According to r2SCAN+rVV10, the band of the Si-O stretch of OH bonded to Si (mixed with the bend of OH bonded to Si; motion of the slab's own bonds; 5 modes per cell) at the reacting site before the step O-SiMe3* + MoO2Cl2 → O-MoO2Cl* + SiMe3Cl (earlier: SiMe3(NMe2) binds at O-H and loses NMe2 as HNMe2) on α-cristobalite SiO2(101) slab bearing 4.9 single silanols (≡Si-OH) per square nanometer of surface (1.6 nm² cell) has a mean length of the stretching bonds of 1.629 Å, a Cartesian force constant between the bond's two atoms (along the bond) of 26.4 eV/Å² and a share of the named motion in the band of 52 %.